First-principles data

Zr8Al (I4/mmm) | r2SCAN meta-GGA | average Bader volume of Zr: 22.0 Å³ | average Bader volume of Al: 24.9 Å³
Y2Sc2Ga2O (I4/mmm) | r2SCAN meta-GGA | 4d orbital population per Y atom (occupied states): 1.8 | centroid of the occupied Y 4d PDOS (E_F = 0): -2.05 eV | 3d orbital population per Sc atom (occupied states): 1.7 | centroid of the occupied Sc 3d PDOS (E_F = 0): -2.60 eV | 4s orbital population per Ga atom (occupied states): 1.2 | centroid of the occupied Ga 4s PDOS (E_F = 0): -6.37 eV